{"compound": "vitreous Si4O5N2", "system": "reaction Si-O + NH3 → Si-NH2 + H-O of one molecule with one Si-O bond, one typical bond, r = 1.62 Å, θ(Si–O–Si) = 124°, nearest neighbors of attacked Si: 3 O and 1 N, of leaving O: 2 Si", "method": "rev-vdW-DF2 on r2SCAN+rVV10 geometries", "remark": "barely checked against measurements; a learned potential made the glass; probably about 0.2 eV too low, to judge by coupled cluster on molecules; the attacked bond doesn't fully break", "transition-state energy (relative to the free gas and the empty glass) [eV]": 2.16, "activation barrier (from the molecule's lowest state beside the bond) [eV]": 2.33}
{"compound": "bare Co(0001)", "system": "reaction C6H6N* + H2 → aniline + H* at a full inhibitor layer of aniline (bound by aniline → C6H6N* + ½ H2; 2.0 per nm²), 1.47 nm² cell", "method": "RPBE//r2SCAN+rVV10", "remark": "r2SCAN+rVV10 missed its lab check on layers' densities and losses", "transition-state energy (relative to the separated reactants) [eV]": 0.64, "largest barrier from a minimum on the path itself [eV]": 0.56, "reaction energy (from the separated reactants to the adsorbed products) [eV]": -0.50, "reaction energy (from the separated reactants to the separated products) [eV]": -1.46, "desorption energy of the gaseous product [eV]": -0.96}
{"compound": "amorphous Al2O3 surface bearing 7.2 OH groups per nm²", "system": "reaction MoCl5 → MoCl4* + Cl* at a full inhibitor layer of ethanol (bound by EtOH + OH* → C2H5O* + H2O; 5.4 per nm²), slab cell with a surface area of 1.11 nm²", "method": "r2SCAN+rVV10", "remark": "not checked against measurements; one patch of a glass that a learned potential made; the slab has a lower form; the top may be a constrained point on the way into the layer", "transition-state energy (relative to the separated reactants) [eV]": 0.20, "shift of the transition-state energy by the inhibitor (inhibited less uninhibited surface, each at its best site) [eV]": 1.96}
{"compound": "clean (100) surface of TiN", "system": "reaction [C4H9S]* + Mo(NtBu)2(NMe2)2 → NMe2* + [C4H9S]Mo(NtBu)2(NMe2) (Mo(NtBu)2(NMe2)2 = bis(tert-butylimido)bis(dimethylamido)molybdenum) at a full inhibitor layer of butanethiol (bound by BuSH → C4H9S* + ½ H2; 5.6 per nm²), less one molecule per cell,, slab cell with a surface area of 1.78 nm²", "method": "optB88-vdW//r2SCAN+rVV10", "remark": "not checked against measurements; from a constrained structure, not a true saddle; the reference layer relaxed to a lower form", "transition-state energy (relative to the separated reactants) [eV]": 5.11}
{"compound": "amorphous SiO2 surface bearing 4.1 OH groups per nm²", "system": "reaction O-H* + Ru(PhEt)(Et-chd) → O-Ru(PhEt)(Et-chd·H)* (Ru(PhEt)(Et-chd) = (1-ethyl-1,4-cyclohexadiene)(ethylbenzene)ruthenium), slab cell with a surface area of 1.45 nm²", "method": "r2SCAN+rVV10", "remark": "this method missed its lab check on barriers; a higher saddle may lie on the way; a lower path may exist; an approximate top, which may be no true saddle; one patch of a glass that a learned potential made; the slab has a lower form", "transition-state energy (relative to the separated reactants) [eV]": -0.80}
{"compound": "clean Cu(111)", "system": "reaction Hf(NMe2)4 → Hf(NMe2)3* + NMe2* (Hf(NMe2)4 = tetrakis(dimethylamido)hafnium) at a full inhibitor layer of 1,3-dimethylimidazol-2-ylidene (bound by IMe → C5H7N2* + ½ H2; 3.4 per nm²), slab cell with a surface area of 1.48 nm²", "method": "rev-vdW-DF2//r2SCAN+rVV10", "remark": "not checked against measurements; from a constrained structure, not a true saddle; the inhibitors move aside, over an unknown barrier", "transition-state energy (relative to the separated reactants) [eV]": 3.19, "activation barrier (from the adsorbed state) [eV]": 3.80}
{"compound": "amorphous SiOCN with 11% H (modelled as Si40O40N18C10H14)", "system": "reaction Si-O + HF → Si-F + H-O of one molecule with one Si-O bond, mean over 3 typical bonds", "method": "r2SCAN+rVV10", "remark": "barely checked against measurements; the glass is a bond-switching model; probably about 0.2 eV too low, to judge by coupled cluster on molecules; at some sites the attacked bond doesn't fully break; at some sites a higher saddle may lie on the way", "transition-state energy (relative to the free gas and the empty glass) [eV]": 1.13, "activation barrier (from the molecule's lowest state beside the bond) [eV]": 1.73}
{"compound": "clean W(110)", "system": "reaction Ru(tmm)(CO)3 → Ru(tmm)(CO)2* + CO* (Ru(tmm)(CO)3 = tricarbonyl(trimethylenemethane)ruthenium) at a full inhibitor layer of butanethiol (bound by BuSH → C4H9* + S* + ½ H2; 2.7 per nm²), less one molecule per cell,, slab cell with a surface area of 1.48 nm²", "method": "rev-vdW-DF2//r2SCAN+rVV10", "remark": "not checked against measurements; an unconfirmed saddle; the inhibitors move aside, over an unknown barrier", "transition-state energy (relative to the separated reactants) [eV]": -2.56, "activation barrier (from the adsorbed state) [eV]": 0.95, "shift of the transition-state energy by the inhibitor (inhibited less uninhibited surface, each at its best site) [eV]": 2.36}
{"compound": "clean Mo(110)", "system": "reaction [O]* + MoCp2H2 → H* + [O]MoH(C5H5)2 (MoCp2H2 = bis(cyclopentadienyl)dihydridomolybdenum) at a full inhibitor layer of acetic acid (bound by AcOH → C2H3O* + O* + ½ H2; 3.9 per nm²), less one molecule per cell,, slab cell with a surface area of 1.54 nm²", "method": "optB88-vdW//r2SCAN+rVV10", "remark": "not checked against measurements; a spectator ligand has slipped on or left its metal; from a constrained structure, not a true saddle", "transition-state energy (relative to the separated reactants) [eV]": -0.92, "activation barrier (from the adsorbed state) [eV]": 0.32}
{"compound": "organosilicate glass (SiCOH) with CH2 as a quarter of its bridges (modelled as Si32C16O48H32)", "system": "reaction Si-C + HF → Si-F + H-C of one molecule with one Si-C bond, at one 1.86 Å bond picked as typical, with the attacked Si bonded to 2 O and 2 C, and the leaving C to 2 H and 2 Si at angles of 107°, 110° and 115° to the bond", "method": "PBE0-D3(BJ) on r2SCAN+rVV10 geometries", "remark": "barely checked against measurements; the glass is a bond-switching model; probably about 0.2 eV too low, to judge by coupled cluster on molecules", "transition-state energy (relative to the free gas and the empty glass) [eV]": 1.70, "activation barrier (from the molecule's lowest state beside the bond) [eV]": 2.15}
{"compound": "amorphous HfO2 with 6.7 OH per nm²", "system": "reaction O-[C3H9Si]* + Hf(MeCp)2Me(OMe) → O-Hf(MeCp)2(OMe)* + [C3H9Si]Me (Hf(MeCp)2Me(OMe) = methoxo(methyl)bis(methylcyclopentadienyl)hafnium) at a full inhibitor layer of (dimethylamino)trimethylsilane (bound by SiMe3(NMe2) + H* → SiC3H9* + C2H7N; 2.5 per nm²), less one molecule per cell,, 1.19 nm² cell", "method": "rev-vdW-DF2//r2SCAN+rVV10", "remark": "not checked against measurements; an unconfirmed saddle; one patch of a glass that a learned potential made", "transition-state energy (relative to the separated reactants) [eV]": 2.05, "activation barrier (from the adsorbed state) [eV]": 3.00}
{"compound": "amorphous WO3, OH coverage 4.1 nm⁻² (native WOx model)", "system": "reaction [C2H3O2]* + Ru(EtCp)2 → EtCp* + [C2H3O2]Ru(EtCp) (Ru(EtCp)2 = bis(ethylcyclopentadienyl)ruthenium) at a full inhibitor layer of acetic acid (bound by AcOH + OH* → C2H3O2* + H2O; 3.4 per nm²), slab cell with a surface area of 1.46 nm²", "method": "optB88-vdW//r2SCAN+rVV10", "remark": "not checked against measurements; from a constrained structure, not a true saddle; one patch of a glass that a learned potential made", "transition-state energy (relative to the separated reactants) [eV]": 1.75, "activation barrier (from the adsorbed state) [eV]": 2.93}